First-principles data

At the r2SCAN level, Fe2TcGa [I4/mmm] shows a largest local moment of 2.73 μB, a saturation magnetisation μ_0M_s of 0.00 T, a modulus of the electron spin polarization P(E<sub>F</sub>) of 0.00 % and a min(E<sub>non</sub>-FM) − E<sub>FM</sub> of -65 meV per magnetic atom.
According to r2SCAN, Ti<sub>3</sub>SnO [Pm-3m, cubic] has a largest local moment of 0.64 μB, a saturation magnetisation μ_0M_s of 0.52 T, a modulus of the electron spin polarization P(E<sub>F</sub>) of 9 % and a min(E<sub>non</sub>-FM) − E<sub>FM</sub> of 10 meV per magnetic atom.